mBEEF run on Ca2AgIn [No. 225] finished: density of states within about 0.4 eV of the Fermi level = 0.600 states/eV per atom
GGA-PBEsol run on Sc4RuInGa2 [No. 166], neutral In-on-Sc antisite (8-fold site), 32 atoms per supercell finished: density of states within about 0.4 eV of the Fermi level = 0.497 states/eV per atom
r²SCAN run on Ti5Al2C2N [No. 166], Nb replacing Ti (next to 3 C), site fraction 1/20 finished: density of states within about 0.4 eV of the Fermi level = 0.366 states/eV per atom
r²SCAN run on HfNb2TiO8 [No. 35] finished: density of states within about 0.4 eV of the Fermi level = 0.350 states/eV per atom, spin polarisation near the Fermi level = 79.03 %, largest spin moment on one atom = 0.653 μB